Calculations on a Ga atom (bonded to 4 O; 3.92 Å from the defect) at interstitial H (charge -1; as a hydroxyl; nearest metals Zn at 2.3 Å, Ga at 2.5 Å, Zn at 2.8 Å, Ga at 2.9 Å and Ga at 3.2 Å) in glassy InGaZnO₄ with r2SCAN (remark: such values missed their lab check; a learned potential made the glass; it may ionize in a larger cell; metals trap two of the electrons, and in HSE06 such forms are almost never as stable as charge +1; includes a lasting rearrangement of the glass) yield a ⁷¹Ga quadrupole coupling C_Q (eQV_zz/h) of 20.1 MHz and a quadrupole asymmetry parameter η of 0.59.